Calculated properties

compound & case & method & Ga-O distance (centre to ligand) [Å] & Ga-N distance (centre to ligand) [Å] & intrinsic atomic orbital charge on the central Ga [e] & Bader charge on the central Ga [e] \\
\hline
gaseous Ga(dmamp) & dmamp: 1-dimethylamino-2-methyl-2-propoxo & PBE0-D3(BJ) & 1.853 & 2.421 & 0.31 & 0.65 \\